Simulation summary

1. InAl2N3 in P3m1, +1.5% uniaxial strain along [0001]: MACE-MPA-0 (machine-learned potential) atomic volume 12.3 Å³/atom
2. GaAl6BN8 in #216, at 1.5 GPa: PET-MAD-S 1.6 (machine-learned potential) atomic volume 9.9 Å³/atom
3. Hg2Zn5S4Se3 in #160: PET-OMAD-S (machine-learned potential) atomic volume 22.2 Å³/atom
4. MoFeCoSi in #216: BEEF-vdW atomic volume 12.2 Å³/atom
5. NaTlSe2 in #166: DFT-r2SCAN atomic volume 25.4 Å³/atom
6. FeIr3 in P4/mmm, +2.4% biaxial strain in the (110) plane: TM atomic volume 14.0 Å³/atom
7. Nb3Pd in #223: DFT-r2SCAN atomic volume 17.3 Å³/atom
8. Au2CdGeSeSTe2 in #8: DFT-r2SCAN atomic volume 27.5 Å³/atom
9. RbCsSc2Te4 in #187: PET-MAD-S 1.6 (machine-learned potential) atomic volume 35.1 Å³/atom
10. Al3Ga2Sb2As3 in #8, -0.5% biaxial strain in the (001) plane: PET-OMAD-S (machine-learned potential) atomic volume 24.9 Å³/atom
11. Zr4PdLi in #123: r2SCAN+SOC atomic volume 20.7 Å³/atom
12. CaZn2 in Fd-3m: AM05 atomic volume 18.5 Å³/atom
13. LaNiGa3 in I-4m2: DFT (LDA) atomic volume 17.7 Å³/atom
14. Pb5Se3Te2 in Immm, at 4 GPa: r2SCAN+rVV10 atomic volume 28.9 Å³/atom
15. CaCdGe in #129: DFT-PBEsol atomic volume 23.0 Å³/atom
16. Rh3Pt6Zn2Cd in #12: DFT-HSE06 atomic volume 14.7 Å³/atom
17. HfZr2Co3Zn3In3 in #44: r2SCAN+SOC atomic volume 16.0 Å³/atom
18. Ag2HgPbTe4 in I-42m: DFT (LDA) atomic volume 32.9 Å³/atom
19. Hf2Pd3Ag in P4mm: DFT-r2SCAN atomic volume 17.2 Å³/atom
20. YCu2Zn3 in #191: SOGGA atomic volume 15.2 Å³/atom
21. Pd2Ni4ZnCd5 in #139: SevenNet-0 (machine-learned potential) atomic volume 15.4 Å³/atom
22. SnPtS2Te2 in #10, -3.6% uniaxial strain along [100]: r2SCAN+rVV10+SOC atomic volume 25.3 Å³/atom
23. Cs2Li2SeTe in #99: AM05 atomic volume 32.0 Å³/atom
24. Ca3MoO6 in C2/m: DFT-PBEsol atomic volume 12.9 Å³/atom